Calculations on La2Au3Zn4Al intermetallic in P-4m2 with r²SCAN yield a La 5d orbital occupancy per atom of 2.4, a centroid of the occupied La 5d PDOS (E_F = 0) of -2.38 eV, a La 4f orbital occupancy per atom of 0.2, a centroid of the occupied La 4f PDOS (E_F = 0) of -1.81 eV, an Au 5d orbital occupancy per atom of 9.7 and a centroid of the occupied Au 5d PDOS (E_F = 0) of -5.01 eV.

With r²SCAN, we obtain for Ca2Ga2Ge (calcium gallium germanide) in C2/m a Ge 4p orbital occupancy per atom of 3.2 and a centroid of the occupied Ge 4p PDOS (E_F = 0) of -3.33 eV.

Calculations on Ti5CoPd4 intermetallic in Pmm2 with r²SCAN yield a Ti 3d orbital occupancy per atom of 2.8, a centroid of the occupied Ti 3d PDOS (E_F = 0) of -1.86 eV, a Co 3d orbital occupancy per atom of 7.8, a centroid of the occupied Co 3d PDOS (E_F = 0) of -2.19 eV, a Pd 4d orbital occupancy per atom of 9.2 and a centroid of the occupied Pd 4d PDOS (E_F = 0) of -3.98 eV.

With r²SCAN, we obtain for ordered Ba0.75Ca0.25 in Fm-3m a Ba 5p orbital occupancy per atom of 6.0 and a centroid of the occupied Ba 5p PDOS (E_F = 0) of -14.59 eV.

With r²SCAN, we obtain for Cu4Zr7S16 (copper zirconium sulfide) in R3m a Cu 3d orbital occupancy per atom of 9.7, a Cu 3d-band center vs. VBM (occupied states) of -1.72 eV, a Zr 4d orbital occupancy per atom of 2.6, a S 3p orbital occupancy per atom of 4.7 and a S 3p-band center vs. VBM (occupied states) of -3.12 eV.

With r2SCAN+rVV10, we obtain for PdPtBi6 in C2/m a Pd 4d orbital occupancy per atom of 9.3, a centroid of the occupied Pd 4d PDOS (E_F = 0) of -3.61 eV, a Pt 5d orbital occupancy per atom of 9.0, a centroid of the occupied Pt 5d PDOS (E_F = 0) of -3.75 eV, a Bi 6s orbital occupancy per atom of 1.8 and a centroid of the occupied Bi 6s PDOS (E_F = 0) of -11.11 eV.

With r2SCAN+U, we obtain for Tl3CuZn2F9 in C2/m a Zn 3d orbital occupancy per atom of 10, a Zn 3d-band center vs. VBM (occupied states) of -4.14 eV, a F 2p orbital occupancy per atom of 5.7 and a F 2p-band center vs. VBM (occupied states) of -3.31 eV.

Calculations on BaMn3(CO3)4 in R32 with r2SCAN+U yield a Ba 5p orbital occupancy per atom of 5.9, a Ba 5p-band center vs. VBM (occupied states) of -11.43 eV, a Mn 3d orbital occupancy per atom of 5.2, a Mn 3d-band center vs. VBM (occupied states) of -2.29 eV, a C 2p orbital occupancy per atom of 1.4 and a C 2p-band center vs. VBM (occupied states) of -7.09 eV.

Calculations on C16H12O4Sn in P-421c with r2SCAN+rVV10 yield a Sn 5s orbital occupancy per atom of 1.0, a Sn 5s-band center vs. VBM (occupied states) of -7.88 eV, a Sn 5p orbital occupancy per atom of 1.7, a Sn 5p-band center vs. VBM (occupied states) of -3.13 eV, a H 1s orbital occupancy per atom of 0.7 and a H 1s-band center vs. VBM (occupied states) of -6.25 eV.

Calculations on LaZn4 intermetallic in Cmcm with r²SCAN yield a La 5d orbital occupancy per atom of 2.9, a centroid of the occupied La 5d PDOS (E_F = 0) of -1.83 eV, a La 4f orbital occupancy per atom of 0.2, a centroid of the occupied La 4f PDOS (E_F = 0) of -1.35 eV, a Zn 3d orbital occupancy per atom of 10 and a centroid of the occupied Zn 3d PDOS (E_F = 0) of -7.26 eV.

Calculations on BaAuAl2Ge (barium gold aluminum germanide) in I4mm with r²SCAN yield a Ge 4s orbital occupancy per atom of 1.5, a centroid of the occupied Ge 4s PDOS (E_F = 0) of -8.46 eV, a Ge 4p orbital occupancy per atom of 3.3 and a centroid of the occupied Ge 4p PDOS (E_F = 0) of -2.82 eV.

Calculations on MgSc5N6 in C2/m with r²SCAN yield a Sc 3d orbital occupancy per atom of 1.4, a centroid of the occupied Sc 3d PDOS (E_F = 0) of -1.87 eV, a N 2p orbital occupancy per atom of 4.3 and a centroid of the occupied N 2p PDOS (E_F = 0) of -1.73 eV.

With r2SCAN+rVV10, we obtain for C4H4O3N2 in P-1 a C 2p orbital occupancy per atom of 2.0, a C 2p-band center vs. VBM (occupied states) of -6.27 eV, a H 1s orbital occupancy per atom of 0.4, a H 1s-band center vs. VBM (occupied states) of -7.82 eV, an O 2p orbital occupancy per atom of 4.6 and an O 2p-band center vs. VBM (occupied states) of -4.33 eV.

Calculations on LaMnO3 (lanthanum manganese oxide) in P6_3/mmc with r2SCAN+U yield an O 2p orbital occupancy per atom of 4.9 and a centroid of the occupied O 2p PDOS (E_F = 0) of -2.76 eV.

With r²SCAN, we obtain for Ca5Ir19P12 (calcium iridium phosphide) in P-62m an Ir 5d orbital occupancy per atom of 8.0, a centroid of the occupied Ir 5d PDOS (E_F = 0) of -3.99 eV, a P 3p orbital occupancy per atom of 3.6 and a centroid of the occupied P 3p PDOS (E_F = 0) of -6.27 eV.

Calculations on Ba4RhAsI2 in P2/m with r2SCAN+rVV10 yield a Ba 5p orbital occupancy per atom of 6.0, a Ba 5p-band center vs. VBM (occupied states) of -13.00 eV, a Rh 4d orbital occupancy per atom of 9.2, a Rh 4d-band center vs. VBM (occupied states) of -0.57 eV, an As 4s orbital occupancy per atom of 1.8 and an As 4s-band center vs. VBM (occupied states) of -8.52 eV.

With r2SCAN+rVV10, we obtain for FeTiTe3 (iron titanium telluride) in P2_1/m a Fe 3d orbital occupancy per atom of 6.6, a Fe 3d-band center vs. VBM (occupied states) of -3.35 eV, a Ti 3d orbital occupancy per atom of 2.8, a Ti 3d-band center vs. VBM (occupied states) of -2.13 eV, a Te 5s orbital occupancy per atom of 1.9 and a Te 5s-band center vs. VBM (occupied states) of -11.31 eV.

Calculations on EuBr3·6H2O in P2/c with r2SCAN+rVV10 yield a H 1s orbital occupancy per atom of 0.4, a H 1s-band center vs. VBM (occupied states) of -6.72 eV, a Br 4p orbital occupancy per atom of 5.5 and a Br 4p-band center vs. VBM (occupied states) of -0.54 eV.

Calculations on Bi2S6O21 in P-1 with r2SCAN+rVV10 yield a Bi 6s orbital occupancy per atom of 1.9, a Bi 6s-band center vs. VBM (occupied states) of -7.78 eV, a Bi 6p orbital occupancy per atom of 1.1, a Bi 6p-band center vs. VBM (occupied states) of -5.94 eV, a S 3p orbital occupancy per atom of 1.3 and a S 3p-band center vs. VBM (occupied states) of -6.42 eV.

Calculations on NbRhSn half-Heusler with r²SCAN yield a Sn 5p orbital occupancy per atom of 2.9 and a Sn 5p-band center vs. VBM (occupied states) of -2.49 eV.

Calculations on Ba2NpSnS6 in P21/c with r2SCAN+rVV10 yield a Ba 5p orbital occupancy per atom of 6.0, a Ba 5p-band center vs. VBM (occupied states) of -12.13 eV, a Np 6d orbital occupancy per atom of 2.5, a Np 5f orbital occupancy per atom of 4.0, a Np 5f-band center vs. VBM (occupied states) of -0.79 eV and a Sn 5s orbital occupancy per atom of 1.1.

With r²SCAN, we obtain for Pt4B (platinum boride) in P4/nmm a Pt 5d orbital occupancy per atom of 8.9, a centroid of the occupied Pt 5d PDOS (E_F = 0) of -3.64 eV, a B 2p orbital occupancy per atom of 2.5 and a centroid of the occupied B 2p PDOS (E_F = 0) of -5.45 eV.

Calculations on Sr3Pt3Ga8 in C2/m with r²SCAN yield a Pt 5d orbital occupancy per atom of 9.0, a centroid of the occupied Pt 5d PDOS (E_F = 0) of -3.54 eV, a Ga 4s orbital occupancy per atom of 1.2, a centroid of the occupied Ga 4s PDOS (E_F = 0) of -6.39 eV, a Ga 4p orbital occupancy per atom of 2.2 and a centroid of the occupied Ga 4p PDOS (E_F = 0) of -3.16 eV.

With r²SCAN, we obtain for Hf2CoGe2 (hafnium cobalt germanide) in C2/m a Ge 4p orbital occupancy per atom of 3.0 and a centroid of the occupied Ge 4p PDOS (E_F = 0) of -3.70 eV.

Calculations on Sr2PtCuGa4 intermetallic in Amm2 with r²SCAN yield a Ga 4p orbital occupancy per atom of 2.5 and a centroid of the occupied Ga 4p PDOS (E_F = 0) of -2.76 eV.

With r2SCAN+U, we obtain for TlPuF4 (thallium plutonium fluoride) in P4/mmm a Tl 6s orbital occupancy per atom of 1.8, a Tl 6s-band center vs. VBM (occupied states) of -4.21 eV, a Tl 6p orbital occupancy per atom of 0.4, a Tl 6p-band center vs. VBM (occupied states) of -5.54 eV, a Pu 6d orbital occupancy per atom of 0.9 and a Pu 6d-band center vs. VBM (occupied states) of -6.00 eV.

Calculations on Na6MgBr6Cl2 in Fm-3m with r2SCAN+rVV10 yield a Br 4p orbital occupancy per atom of 5.7, a Br 4p-band center vs. VBM (occupied states) of -0.92 eV, a Cl 3p orbital occupancy per atom of 5.8 and a Cl 3p-band center vs. VBM (occupied states) of -1.03 eV.

With r2SCAN+U, we obtain for NiAu2InO6 (nickel gold indium oxide) in C2/c a Ni 3d orbital occupancy per atom of 8.1, a Ni 3d-band center vs. VBM (occupied states) of -3.49 eV, an Au 5d orbital occupancy per atom of 8.7, an Au 5d-band center vs. VBM (occupied states) of -3.95 eV, an In 5s orbital occupancy per atom of 0.6 and an In 5s-band center vs. VBM (occupied states) of -5.19 eV.

Calculations on CuAu4Zn4 intermetallic in I4/mmm with r²SCAN yield a Cu 3d orbital occupancy per atom of 9.8, a centroid of the occupied Cu 3d PDOS (E_F = 0) of -3.06 eV, an Au 5d orbital occupancy per atom of 9.8, a centroid of the occupied Au 5d PDOS (E_F = 0) of -5.04 eV, a Zn 3d orbital occupancy per atom of 10 and a centroid of the occupied Zn 3d PDOS (E_F = 0) of -7.90 eV.

Calculations on Y3Co4B4C3 in I4/mmm with r²SCAN yield an Y 4d orbital occupancy per atom of 1.9, a centroid of the occupied Y 4d PDOS (E_F = 0) of -3.29 eV, a Co 3d orbital occupancy per atom of 7.8, a centroid of the occupied Co 3d PDOS (E_F = 0) of -2.08 eV, a B 2p orbital occupancy per atom of 2.6 and a centroid of the occupied B 2p PDOS (E_F = 0) of -4.30 eV.

Calculations on Ca5Zn2Sn in I4/mcm with r²SCAN yield a Zn 3d orbital occupancy per atom of 10, a centroid of the occupied Zn 3d PDOS (E_F = 0) of -7.30 eV, a Sn 5s orbital occupancy per atom of 1.8, a centroid of the occupied Sn 5s PDOS (E_F = 0) of -7.20 eV, a Sn 5p orbital occupancy per atom of 4.5 and a centroid of the occupied Sn 5p PDOS (E_F = 0) of -1.74 eV.

Calculations on CeEu3O6 (cerium europium oxide) in R-3 with r²SCAN yield a Eu 4f orbital occupancy per atom of 6.4, a centroid of the occupied Eu 4f PDOS (E_F = 0) of -0.90 eV, an O 2p orbital occupancy per atom of 4.8 and a centroid of the occupied O 2p PDOS (E_F = 0) of -3.28 eV.